Computed values

C1 Si1 (space group P63mc), Ni substituting for Si at the 30° Si-core basal Shockley partial, 4H polytype, Burgers vector 1/3⟨1-100⟩, line along ⟨11-20⟩, glide plane (0001), core structure: glide set, with its core atoms paired along the line, one defect per 12.3 Å of line by r²SCAN (remark: this method missed its lab check in Si) -> dislocation binding energy for a Fermi level 0.44 eV above the valence band maximum, positive if attractive 2.22 eV, dislocation binding energy for a Fermi level 2.44 eV above the valence band maximum, positive if attractive 1.23 eV
diamond cubic Si, tin-vacancy complex (Sn_Si–V_Si), charge -1, spin 1/2, about C2h symmetry, nucleus: Sn with 6 Si at 2.81 to 2.84 Å, part of the defect, 2.84 Å from the atom with the most spin by PBEsol on HSE06 geometries (remark: sensitive to the k-mesh; rough, as it's sensitive to the k-mesh; the isotropic part lacks core polarization) -> Fermi contact term of the ¹¹⁹Sn hyperfine interaction 125 MHz, axial hyperfine parameter b(¹¹⁹Sn) in A∥ = a + 2b -4.72 MHz
clean Si-Co-Si trilayer-terminated CoSi2(111), C atom (in C2F3O; bonded to O and C, and to Co of the surface) of reacted CF3COOH (split into OH (on Co and Si) and C2F3O (on Co and Si)), surface coverage 0.91 nm⁻² by RPBE ΔSCF on r2SCAN+rVV10 geometries (remark: not checked against measurements; other products may be lower) -> C 1s binding energy shift with respect to C bound to 2 O and another C in gaseous CF3COOH (adsorbate-free surface's work function added) -5.99 eV
the reaction Ir(CH3C(O)CHC(CH2)O)(acac)2* → Ir(acac)2* + CH3C(O)CHC(CH2)O* on Si-terminated IrSi(011) (axes b < a < c), acac: acetylacetonate by optB88-vdW//rev-vdW-DF2 (remark: this method puts whole depositions too far uphill) -> energy change of the surface reaction, each species adsorbed on its own -2.05 eV
clean W(110), Al atom (in AlCl; bonded to Cl, and to 4 W of the surface) of reacted AlCl3 (split into AlCl (on W) and 2 × Cl (on W)), surface coverage 0.88 nm⁻² by PBEsol ΔSCF on r2SCAN+rVV10 geometries (remark: its lab check passed, but had no case like this; its calibration, in a metal, may not carry over; other products may be lower) -> Al 2p3/2 core-electron binding energy (CEBE) from E_F on a scale anchored to one measured line 72.56 eV
Ca1 Sn3 (space group Pm-3m), r2SCAN lattice parameters and atomic positions by r²SCAN (remark: the lattice has imaginary phonons at 295 K in one or more functionals) -> ⟨v_F⟩ 10.5 ×10⁵ m/s
AlN (wurtzite), (0001) film under 0% biaxial strain, lowest of the unconstrained polarization-reversal paths found, 48 f.u. reversed by r2SCAN+rVV10 (remark: not checked against measurements) -> activation barrier for ferroelectric switching 95.9 meV per formula unit
the gas-phase ligand exchange SiCl(CH3)3 + AlH3 → SiH(CH3)3 + AlH2Cl by CCSD(T)//ωB97X-D3(BJ) (remark: not checked against measurements) -> enthalpy of activation at 298 K (singlet pathway, from separated reactants) 12.8 kJ/mol
antipolar Pbca phase of HfO2 with 6.25% Ce substitution on the cation sublattice, on a (111) polar-phase template at +2% epitaxial strain, in its own energetically favored orientation, one Hf30Ce2O64 quasirandom configuration by r2SCAN+rVV10 -> effective coordination number of Ce 6.8, mean bond length at Ce sites 2.281 Å, effective coordination number of Hf 6.8, mean bond length at Hf sites 2.151 Å, effective coordination number of O 3.4, mean bond length at O sites 2.155 Å
SiH2(NHtBu)2 adsorbed on a free sheet of graphene, not dissociated, surface concentration 0.77E14 cm-2 by r2SCAN+rVV10 -> net charge of the adsorbed species by Bader partitioning 0.00 e, change in work function on adsorption (ΔΦ) 0.19 eV
FeB-type HfSi, structure optimized with r2SCAN, axes chosen so that a > c > b by r²SCAN -> G/A (ballistic) across (111) 0.242 ×10¹⁵ S/m²
the aqueous cleavage of the Sb-O bond of Sb(OH)2-OSb(OH)2 (a cluster model of the native oxide of a III-V compound of Sb) by HF2⁻, 3 further explicit waters, etchant at 1 mol/L, associative path by ωB97M-V/SMD//B3LYP-D4 (remark: this method missed its lab check) -> electronic energy ΔE of the prereaction complex referenced to the free reactants -57.9 kJ/mol, electronic energy of TS1 (Sb–F bond formation and H transfer) relative to the separated reactants -36.0 kJ/mol, electronic energy of formation of the first intermediate (adduct) from the isolated reactants -44.5 kJ/mol, electronic energy of the second transition state (2 hydrogen transfers) with respect to the isolated reactants -24.2 kJ/mol, electronic energy of the addition intermediate Int2 relative to the separated-reactant asymptote -59.7 kJ/mol, ΔE_elec of the product complex vs. separated reactants -80.9 kJ/mol